crystal	case	functional	remark	result
amorphous InGaZnO4	In atom (bonded to 6 O; 3.77 Å from the defect) at an O vacancy holding one H (charge +1; as H on metal; the missing O was bonded to 3 In and 1 Zn; nearest metals Zn at 1.8 Å, In at 2.2 Å, In at 2.3 Å, In at 2.5 Å and Zn at 3.0 Å)	LAK on r²SCAN geometries	such values missed their lab check, which had only other elements; a learned potential made the glass	¹¹⁵In quadrupole coupling C_Q (eQV_zz/h) -277 MHz
amorphous In-Ga-Zn oxide (In:Ga:Zn = 1:1:2)	O atom (bonded to 1 In, 1 Ga and 1 Zn; 3.91 Å from the defect) at an O vacancy (charge 0; the missing O was bonded to 1 In, 1 Ga and 1 Zn; nearest metals Ga at 1.4 Å, In at 1.8 Å, Zn at 2.4 Å, Zn at 3.2 Å and Zn at 3.3 Å)	r2SCAN	not checked against measurements; a learned potential made the glass; with the core hole its sign may differ	initial-state contribution to the O 1s binding energy shift from the average over O atoms in the defect-free film -0.31 eV; initial-state O 1s core-level shift (CLS) from the same atom's binding energy in the pristine structure -0.05 eV
interstitial Ba atom in amorphous hydrogenated silicon carbonitride, a-SiCN:H, containing 39 at.% H	charge q = 0, average of all cells	HSE06 on r²SCAN geometries	not checked against measurements; the glass is a bond-switching model	barrier to diffuse 10 Å from its lowest-energy site 2.44 eV
the gas-phase silylation NiCl2 + SiH4 → Ni(SiH3)Cl + HCl	-	CCSD(T)//ωB97X-D3(BJ)	not checked against measurements; the saddle lies below the separated products; a large T1 diagnostic; its basis overbinds saddles with such heavy atoms, so the barrier is probably too low	enthalpy of activation at 298 K (triplet pathway, from separated reactants) 115.4 kJ mol⁻¹
Al substituting for Sc at the Σ3 (112)[1-10] symmetric tilt grain boundary in L12 Al3Sc	one antisite atom per 1.64 nm²	RPBE	not checked against measurements	E_seg at the most stable segregation site, relative to a substitutional site in bulk Al3Sc (negative if bound) -1.47 eV
cyclo[C(CH2CH3)(SiH2)CHCHCHCH](a) → cyclo[C(CH2CH3)(SiH)CHCHCHCH](a) + H(a) step on a CoSi2(111) slab with Si termination	-	optB88-vdW//rev-vdW-DF2	not checked against measurements	ΔEr (each adsorbed species calculated separately) -0.49 eV
amorphous In3GaZn2O8 with an amorphous HfO2 overlayer	O atom (bonded to 1 Ga at 1.84 Å and 2 In at 2.12 to 2.21 Å; 5.7 Å into the amorphous In3GaZn2O8 from the interface) in a stack	HSE06	one small model of the interface	IAO partial charge on O in the ground state -0.81 e
binding of C2H2O2S²⁻ to [Cu(H2O)4]⁺ in water to give [Cu(C2H2O2S)(H2O)2]⁻ and 2 H2O	ligand, in any protonation state: thioglycolate	DLPNO-CCSD(T)/CBS//B3LYP-D4 plus ωB97M-V/SMD solvation with no outer waters	the same calculation in ωB97M-V/SMD missed its lab check; the method's mean absolute error on like measurements is 9.5 log units	common logarithm of the equilibrium binding constant at 25 °C 24.3